First-principles data

Compound & Symmetry & Theory & Result \\
\hline
NbS (niobium(II) sulfide) & #8 & r2SCAN meta-GGA & ε″ (interband, 0.5 eV) 29; ε″ (interband, 0.75 eV) 22; ε″ (interband, 1 eV) 18; ε″ (interband, 1.25 eV) 19; ε″ (interband, 1.5 eV) 22; ε″ (interband, 2 eV) 22 \\
YWC$_{2}$ & #62 & r2SCAN meta-GGA & ε″ (interband, 0.5 eV) 53; ε″ (interband, 0.75 eV) 38; ε″ (interband, 1 eV) 21; ε″ (interband, 1.25 eV) 12; ε″ (interband, 1.5 eV) 13; ε″ (interband, 2 eV) 18 \\
Fe$_{2}$Ga & #189 & r2SCAN meta-GGA & ε″ (interband, 0.5 eV) 59; ε″ (interband, 0.75 eV) 34; ε″ (interband, 1 eV) 29; ε″ (interband, 1.25 eV) 22; ε″ (interband, 1.5 eV) 20; ε″ (interband, 2 eV) 17 \\
Ca$_{3}$Ga$_{4}$ & #71 & r2SCAN meta-GGA & ε″ (interband, 3 eV) 8.8; ε″ (interband, 5 eV) 5.6 \\
Zr$_{3}$Ni$_{4}$Ge$_{4}$ & #71 & r2SCAN meta-GGA & ε″ (interband, 3 eV) 14; ε″ (interband, 5 eV) 12 \\
ZrPd5Ga2 & I4/mmm & r2SCAN meta-GGA & ε″ (interband, 3 eV) 21; ε″ (interband, 5 eV) 7.6 \\
Dy$_{2}$CoGa$_{8}$ & #123 & r2SCAN meta-GGA & ε″ (interband, 0.5 eV) 41; ε″ (interband, 0.75 eV) 33; ε″ (interband, 1 eV) 42; ε″ (interband, 1.25 eV) 38; ε″ (interband, 1.5 eV) 34; ε″ (interband, 2 eV) 32 \\
HfPtCuZn & #216 & r2SCAN meta-GGA & ε″ (interband, 3 eV) 14; ε″ (interband, 5 eV) 11 \\
Zr$_{2}$PdPtAl$_{2}$ & #187 & r2SCAN meta-GGA & ε″ (interband, 3 eV) 11; ε″ (interband, 5 eV) 8.4 \\
Mg$_{8}$CuIn$_{2}$ & #71 & r2SCAN meta-GGA & ε″ (interband, 0.5 eV) 64; ε″ (interband, 0.75 eV) 39; ε″ (interband, 1 eV) 32; ε″ (interband, 1.25 eV) 56; ε″ (interband, 1.5 eV) 50; ε″ (interband, 2 eV) 30 \\
ZrSbSe$_{4}$ & #12 & r²SCAN+rVV10 & ε″ (interband, 0.5 eV) 1.3; ε″ (interband, 0.75 eV) 3.1; ε″ (interband, 1 eV) 6.4; ε″ (interband, 1.25 eV) 4.3; ε″ (interband, 1.5 eV) 5.5; ε″ (interband, 2 eV) 8.3 \\
Ca$_{2}$GeSi & #38 & r2SCAN meta-GGA & ε″ (interband, 0.5 eV) 6.2; ε″ (interband, 0.75 eV) 7.8; ε″ (interband, 1 eV) 10; ε″ (interband, 1.25 eV) 5.9; ε″ (interband, 1.5 eV) 4.3; ε″ (interband, 2 eV) 6.6 \\
Ca$_{2}$Mg$_{3}$Au$_{2}$ & #12 & r2SCAN meta-GGA & ε″ (interband, 0.5 eV) 76; ε″ (interband, 0.75 eV) 70; ε″ (interband, 1 eV) 44; ε″ (interband, 1.25 eV) 25; ε″ (interband, 1.5 eV) 17; ε″ (interband, 2 eV) 11 \\
BaRh3Zn2 & P6/mmm & r2SCAN meta-GGA & ε″ (interband, 3 eV) 7.5; ε″ (interband, 5 eV) 6.1 \\
Zr$_{6}$InBi & #38 & r2SCAN meta-GGA & ε″ (interband, 3 eV) 15; ε″ (interband, 5 eV) 9.6 \\
Pd7AgAs2 & I4/mmm & r2SCAN meta-GGA & ε″ (interband, 0.5 eV) 91; ε″ (interband, 0.75 eV) 47; ε″ (interband, 1 eV) 35; ε″ (interband, 1.25 eV) 28; ε″ (interband, 1.5 eV) 17; ε″ (interband, 2 eV) 15 \\
La$_{2}$GeSb & #63 & r²SCAN+rVV10 & ε″ (interband, 3 eV) 12; ε″ (interband, 5 eV) 8.0 \\
MgPd$_{2}$Pt$_{4}$ & #12 & r2SCAN meta-GGA & ε″ (interband, 3 eV) 11; ε″ (interband, 5 eV) 4.7 \\
Sr$_{3}$Pt$_{4}$Ge$_{2}$ & #12 & r2SCAN meta-GGA & ε″ (interband, 0.5 eV) 66; ε″ (interband, 0.75 eV) 33; ε″ (interband, 1 eV) 21; ε″ (interband, 1.25 eV) 16; ε″ (interband, 1.5 eV) 11; ε″ (interband, 2 eV) 12 \\
HfZr2Au6 & C2/m & r2SCAN meta-GGA & ε″ (interband, 0.5 eV) 44; ε″ (interband, 0.75 eV) 33; ε″ (interband, 1 eV) 24; ε″ (interband, 1.25 eV) 22; ε″ (interband, 1.5 eV) 19; ε″ (interband, 2 eV) 21 \\
TiNb$_{3}$Mn$_{4}$ & #123 & r2SCAN meta-GGA & ε″ (interband, 0.5 eV) 14; ε″ (interband, 0.75 eV) 13; ε″ (interband, 1 eV) 16; ε″ (interband, 1.25 eV) 22; ε″ (interband, 1.5 eV) 31; ε″ (interband, 2 eV) 45 \\
Ti2CSe & P63/mmc & r2SCAN meta-GGA & ε″ (interband, 3 eV) 8.7; ε″ (interband, 5 eV) 13 \\
Sn$_{2}$TeSe$_{2}$ & #71 & r²SCAN+rVV10 & ε″ (interband, 0.5 eV) 21; ε″ (interband, 0.75 eV) 8.1; ε″ (interband, 1 eV) 6.6; ε″ (interband, 1.25 eV) 17; ε″ (interband, 1.5 eV) 12; ε″ (interband, 2 eV) 17 \\
TiTaAlC & P63mc & r2SCAN meta-GGA & ε″ (interband, 0.5 eV) 24; ε″ (interband, 0.75 eV) 25; ε″ (interband, 1 eV) 28; ε″ (interband, 1.25 eV) 24; ε″ (interband, 1.5 eV) 21; ε″ (interband, 2 eV) 14 \\